Calculated properties

## ScTaO4 (scandium tantalate) (space group I-4m2), (100) slab, film 3.9 angstroms in thickness
r²SCAN results
electron affinity (EA): 2.97 eV

## PdPtSe2S2 (space group P-1), 2D form, 1-layer
HSE06@PBE results
electron affinity (EA): 3.94 eV

## (010)-oriented SnGe2N4 surface (space group P21/m), film 8.1 angstroms in thickness
PBE0@PBE results
electron affinity (EA): 5.15 eV

## Al4InGaTe3Se3, 2D form
LDA results
electron affinity (EA): 3.97 eV

## (0001)-oriented α-quartz silica surface (space group P3221), film 5.5 angstroms in thickness
PBE results
electron affinity (EA): 4.65 eV
experiment: SiO2 (amorphous): electron affinity 0.9 eV (300 K, approximate)

## YSbI6 (space group R3), sheet, 1 layer
HSE06@PBE results
electron affinity (EA): 3.18 eV

## TiSSe, point defect Fe_Ti in a sheet, 14.3% Fe doping
PBEsol results
remark: doubtful
electron affinity (EA): 5.75 eV

## (101)-oriented rutile germanium dioxide surface (space group P42/mnm), film 4.8 angstroms in thickness
HSE06@PBE results
electron affinity (EA): 5.02 eV

## (11-20)-oriented Ca2NI surface (space group R-3m), film 7.5 angstroms in thickness
r²SCAN results
electron affinity (EA): 1.77 eV

## (010)-oriented Zn3STe2 surface (space group Cm), film 18.9 angstroms in thickness
PBEsol results
electron affinity (EA): 4.08 eV

## (11-20)-oriented Sn2GeSeTe2 surface (space group P3m1), film 8.5 angstroms in thickness
WC results
electron affinity (EA): 4.01 eV

## (100)-oriented HfSnO4 surface (space group Cmmm), film 13.4 angstroms in thickness
PBE results
electron affinity (EA): 5.98 eV